Computed values

Task: estimate the r2SCAN + SOC result for monoclinic NaSbS2 (C2/c).
Answer: relaxation-time-normalized electrical conductivity of the undoped crystal at 600 K 8.8e-05 ×10¹⁸ per Ω m s and relaxation-time-normalized electrical conductivity of the undoped crystal at 900 K 0.0071 ×10¹⁸ per Ω m s

Q: What does HSE06 + SOC give for LaMgGa (P6̄2m, no. 189)?
A: The 300 K thermoelectric power (TEP) without doping is -14 μV/K, the 600 K thermoelectric power (TEP) without doping is -8 μV/K and the 900 K thermoelectric power (TEP) without doping is -2 μV/K.

Q: What does r²SCAN give for TbOCl (P4/nmm)?
A: The u_rms of Tb along c at 298 K is 0.081 Å, the Tb RMS displacement ⊥ c at 298 K is 0.069 Å, the u_rms of O along c at 298 K is 0.093 Å, the O RMS displacement ⊥ c at 298 K is 0.070 Å, the u_rms of Cl along c at 298 K is 0.098 Å and the Cl RMS displacement ⊥ c at 298 K is 0.113 Å.

Q: What does r2SCAN+U and HSE06 give for ZnCr2SnO6 (R3) (remark: signs depend on the cell's orientation)?
A: The piezoelectric charge coefficient d11 is 0.6 pC/N, the piezoelectric charge coefficient d14 is -0.9 pC/N, the piezoelectric charge coefficient d15 is -2.9 pC/N, the piezoelectric charge coefficient d22 is -1.3 pC/N, the piezoelectric charge coefficient d31 is -1.5 pC/N and the piezoelectric charge coefficient d33 is 3.6 pC/N.

Q: What does r²SCAN give for SrAu₃Ge (P4/nmm, no. 129)?
A: The ω_p (E ∥ a) is 4.9 eV and the plasma energy along the c axis is 5.8 eV.

Task: estimate the HSE06 + SOC result for chalcopyrite CuGaTe2 (I-42d).
Answer: undoped Seebeck coefficient at 600 K in the density-of-states scattering model -742 μV/K and undoped Seebeck coefficient at 900 K in the density-of-states scattering model -337 μV/K

Task: estimate the r²SCAN result for K₃Cr₁₁S₁₈ (C2/m, no. 12) (600 K).
Answer: Λ_median of heat-carrying phonons 5.9 nm, median speed of heat-carrying phonons 2.4 km s⁻¹ and thermal-conductivity-weighted median phonon lifetime 2.6 ps

Q: What does r2SCAN+rVV10 give for In₂TeSe₄ (I4/m, no. 87) (300 K)?
A: The phonon frequency below which 50% of the heat is carried is 32 cm⁻¹ and the phonon frequency below which 90% of the heat is carried is 78 cm⁻¹.